crystal & space group & functional & result \\
\hline
C$_{22}$H$_{28}$Ag$_{2}$N$_{4}$O$_{10}$S$_{2}$ & No. 2 & r2SCAN+rVV10 & second-order elastic constant C$_{24}$ -2.7 GPa; second-order elastic constant C$_{25}$ -1.5 GPa; second-order elastic constant C$_{26}$ -3.2 GPa; second-order elastic constant C$_{34}$ 15.2 GPa; second-order elastic constant C$_{35}$ -41.4 GPa; second-order elastic constant C$_{36}$ -11.5 GPa \\
Pb$_{3}$O(BO$_{3}$)F & No. 57 & r2SCAN+rVV10 & second-order elastic constant C$_{11}$ 56.4 GPa; second-order elastic constant C$_{12}$ 26.3 GPa; second-order elastic constant C$_{13}$ 38.1 GPa; second-order elastic constant C$_{22}$ 59.2 GPa; second-order elastic constant C$_{23}$ 36.8 GPa; second-order elastic constant C$_{33}$ 104 GPa \\
La$_{15}$GdO$_{24}$ & No. 5 & DFT (r2SCAN) & second-order elastic constant C$_{11}$ 180 GPa; second-order elastic constant C$_{12}$ 95.9 GPa; second-order elastic constant C$_{13}$ 81.8 GPa; second-order elastic constant C$_{22}$ 165 GPa; second-order elastic constant C$_{23}$ 97.6 GPa; second-order elastic constant C$_{33}$ 183 GPa \\
ErCuS$_{2}$ & No. 62 & DFT (r2SCAN) & second-order elastic constant C$_{44}$ 27.0 GPa; second-order elastic constant C$_{55}$ 46.1 GPa; second-order elastic constant C$_{66}$ 28.1 GPa \\
Pd$_{2}$AgSn$_{2}$ & No. 164 & DFT (r2SCAN) & second-order elastic constant C$_{11}$ 139 GPa; second-order elastic constant C$_{12}$ 88.7 GPa; second-order elastic constant C$_{13}$ 76.7 GPa; second-order elastic constant C$_{33}$ 207 GPa; second-order elastic constant C$_{44}$ 32.4 GPa; second-order elastic constant C$_{14}$ -8.0 GPa \\
CdBeS$_{2}$ & No. 26 & DFT (r2SCAN) & second-order elastic constant C$_{11}$ 110 GPa; second-order elastic constant C$_{12}$ 49.7 GPa; second-order elastic constant C$_{13}$ 38.7 GPa; second-order elastic constant C$_{22}$ 132 GPa; second-order elastic constant C$_{23}$ 55.7 GPa; second-order elastic constant C$_{33}$ 149 GPa \\
MnIn$_{2}$F$_{6}$ & No. 2 & r2SCAN+U & second-order elastic constant C$_{11}$ 58.5 GPa; second-order elastic constant C$_{12}$ 48.5 GPa; second-order elastic constant C$_{13}$ 43.9 GPa; second-order elastic constant C$_{22}$ 116 GPa; second-order elastic constant C$_{23}$ 52.7 GPa; second-order elastic constant C$_{33}$ 129 GPa \\
Sr$_{4}$Ir$_{2}$Zn$_{3}$ & No. 12 & DFT (r2SCAN) & second-order elastic constant C$_{46}$ -5.2 GPa \\
Fe$_{5}$B$_{2}$P & No. 140 & DFT (r2SCAN) & second-order elastic constant C$_{11}$ 361 GPa; second-order elastic constant C$_{12}$ 129 GPa; second-order elastic constant C$_{13}$ 138 GPa; second-order elastic constant C$_{33}$ 316 GPa; second-order elastic constant C$_{44}$ 137 GPa; second-order elastic constant C$_{66}$ 138 GPa \\
BiMn$_{3}$O$_{8}$ & No. 212 & r2SCAN+U & second-order elastic constant C$_{11}$ 149 GPa; second-order elastic constant C$_{12}$ 71.2 GPa; second-order elastic constant C$_{44}$ 79.7 GPa \\
Sc$_{3}$ZrC$_{2}$Te$_{2}$ & No. 156 & DFT (r2SCAN) & second-order elastic constant C$_{11}$ 202 GPa; second-order elastic constant C$_{12}$ 59.0 GPa; second-order elastic constant C$_{13}$ 73.4 GPa; second-order elastic constant C$_{33}$ 212 GPa; second-order elastic constant C$_{44}$ 82.8 GPa; second-order elastic constant C$_{14}$ -1.8 GPa \\
Y$_{2}$PtSi$_{3}$ & No. 69 & DFT (r2SCAN) & second-order elastic constant C$_{11}$ 273 GPa; second-order elastic constant C$_{12}$ 49.1 GPa; second-order elastic constant C$_{13}$ 99.7 GPa; second-order elastic constant C$_{22}$ 163 GPa; second-order elastic constant C$_{23}$ 49.9 GPa; second-order elastic constant C$_{33}$ 272 GPa \\
MgAu$_{6}$Sn & No. 123 & DFT (r2SCAN) & second-order elastic constant C$_{11}$ 139 GPa; second-order elastic constant C$_{12}$ 115 GPa; second-order elastic constant C$_{13}$ 108 GPa; second-order elastic constant C$_{33}$ 120 GPa; second-order elastic constant C$_{44}$ 5.4 GPa; second-order elastic constant C$_{66}$ 20.6 GPa \\
C$_{11}$H$_{16}$ClNO$_{2}$ & No. 2 & r2SCAN+rVV10 & second-order elastic constant C$_{24}$ -1.4 GPa; second-order elastic constant C$_{25}$ 0.4 GPa; second-order elastic constant C$_{26}$ -3.7 GPa; second-order elastic constant C$_{34}$ 0.3 GPa; second-order elastic constant C$_{35}$ 1.4 GPa; second-order elastic constant C$_{36}$ -4.3 GPa \\
Ca$_{2}$RuSn$_{3}$ & No. 194 & DFT (r2SCAN) & second-order elastic constant C$_{11}$ 115 GPa; second-order elastic constant C$_{12}$ 55.1 GPa; second-order elastic constant C$_{13}$ 40.2 GPa; second-order elastic constant C$_{33}$ 168 GPa; second-order elastic constant C$_{44}$ 54.4 GPa \\
Y$_{2}$IrGe$_{2}$ & No. 12 & DFT (r2SCAN) & second-order elastic constant C$_{46}$ 13.3 GPa \\
Ba2RhPtIn4 & Amm2 & DFT (r2SCAN) & second-order elastic constant C$_{11}$ 88.8 GPa; second-order elastic constant C$_{12}$ 59.7 GPa; second-order elastic constant C$_{13}$ 29.6 GPa; second-order elastic constant C$_{22}$ 102 GPa; second-order elastic constant C$_{23}$ 34.1 GPa; second-order elastic constant C$_{33}$ 46.8 GPa \\
Au$_{2}$Si & No. 225 & DFT (r2SCAN) & second-order elastic constant C$_{11}$ 175 GPa; second-order elastic constant C$_{12}$ 111 GPa; second-order elastic constant C$_{44}$ 31.8 GPa \\
Ag$_{3}$Mg$_{2}$PtO$_{6}$ & No. 12 & DFT (r2SCAN) & second-order elastic constant C$_{11}$ 181 GPa; second-order elastic constant C$_{12}$ 70.6 GPa; second-order elastic constant C$_{13}$ 86.2 GPa; second-order elastic constant C$_{22}$ 180 GPa; second-order elastic constant C$_{23}$ 85.8 GPa; second-order elastic constant C$_{33}$ 380 GPa \\
La$_{3}$AlSe$_{6}$ & No. 36 & r2SCAN+rVV10 & second-order elastic constant C$_{11}$ 94.2 GPa; second-order elastic constant C$_{12}$ 35.5 GPa; second-order elastic constant C$_{13}$ 39.4 GPa; second-order elastic constant C$_{22}$ 82.0 GPa; second-order elastic constant C$_{23}$ 31.7 GPa; second-order elastic constant C$_{33}$ 96.7 GPa \\
Mg3Au3Ga2 & C2/m & DFT (r2SCAN) & second-order elastic constant C$_{46}$ -12.0 GPa \\
Y$_{2}$Si & No. 63 & DFT (r2SCAN) & second-order elastic constant C$_{44}$ 19.1 GPa; second-order elastic constant C$_{55}$ 60.5 GPa; second-order elastic constant C$_{66}$ 71.6 GPa \\
Ca$_{2}$NiCuSn$_{4}$ & No. 38 & DFT (r2SCAN) & second-order elastic constant C$_{44}$ 11.5 GPa; second-order elastic constant C$_{55}$ 36.9 GPa; second-order elastic constant C$_{66}$ 31.9 GPa \\
MgHgSe2 & Cm & r2SCAN+rVV10 & second-order elastic constant C$_{11}$ 71.9 GPa; second-order elastic constant C$_{12}$ 32.8 GPa; second-order elastic constant C$_{13}$ 48.4 GPa; second-order elastic constant C$_{22}$ 80.7 GPa; second-order elastic constant C$_{23}$ 27.4 GPa; second-order elastic constant C$_{33}$ 113 GPa \\